Simulation summary

W3Nb/ZrO2 interface
functional: r2SCAN with HSE06 band edges
remark: a learned potential made the glass; doubtful
hole barrier: 3.874 eV

crystalline CrPd/Al2O3 interface, with 7 O/nm² at the interface
functional: r2SCAN with HSE06 band edges
remark: a learned potential made the glass; doubtful
hole barrier: 2.802 eV

crystalline Pt3Mo on amorphous Al2O3 with 7 O/nm² between them
functional: r2SCAN with HSE06 band edges
remark: a learned potential made the glass; doubtful
hole barrier: 2.229 eV

crystalline NbZrC2/HfO2 interface, with 2 O/nm² at the interface
functional: r2SCAN with HSE06 band edges
remark: a learned potential made the glass; doubtful
hole barrier: 2.693 eV